* monoclinic Na3Li3CoF8 [C2/m]: r²SCAN+U shifted to the HSE06 gap refractive index at long wavelengths 1.39, electronic permittivity 1.93, refractive index at 589 nm 1.39, birefringence at long wavelengths 0.001, birefringence at 589 nm 0.001, Abbe number 91
* orthorhombic La2Mg4CuAu [Amm2]: r2SCAN elastic constant (C44) 30.0 GPa, elastic constant (C55) 26.0 GPa, elastic constant (C66) 46.6 GPa
* monoclinic CeO(SeO4) [C2/c]: r2SCAN hole mass (along c) 0.57 m_e
* La2ZnIrO6 [R-3]: r2SCAN nearest neighbours (Ir–O) 2.01 Å, nearest neighbours (Zn–O) 2.07 Å, nearest neighbours (La–O) 2.39 Å
* rhombohedral Rb3(B12H12)At [R-3m]: r²SCAN shifted to the HSE06 gap refractive index at long wavelengths 1.79, electronic permittivity 3.19, refractive index at 589 nm 1.82, birefringence at long wavelengths 0.009, birefringence at 589 nm 0.011, Abbe number 35
* monoclinic VPdAu [C2/c]: r2SCAN energy of formation -0.2 eV per atom
* orthorhombic CsMnSbSe3 [Cmc2_1]: r²SCAN+rVV10 energy of formation -0.9 eV per atom
* cubic Rb4CaU3S12 [Im-3m]: r²SCAN shifted to the HSE06 gap with spin–orbit coupling refractive index at long wavelengths 3.04, electronic permittivity 9.23, refractive index at 589 nm 2.53, onset of direct absorption at 1 per μm 1.00 eV, computed onset above band gap 0.04 eV, onset of direct absorption at 10 per μm 1.10 eV